Computed values

[r2SCAN meta-GGA] Sc4SeS5 (C2/m): max. phonon frequency = 426 cm^-1, zone-center wavenumber νLO of the highest longitudinal mode = 426 cm^-1, arithmetic mean of the phonon frequencies = 212 cm^-1, θD (from mean phonon frequency) = 406 K, widest gap in the phonon density of states = 0 cm^-1, phonon zero-point energy EZP = 39.4 meV per atom
[r2SCAN meta-GGA] CuAlGeSe₄ (I4̄, No. 82): max. phonon frequency = 375 cm^-1, zone-center wavenumber νLO of the highest longitudinal mode = 374 cm^-1, arithmetic mean of the phonon frequencies = 175 cm^-1, θD (from mean phonon frequency) = 335 K, widest gap in the phonon density of states = 48 cm^-1, phonon zero-point energy EZP = 32.5 meV per atom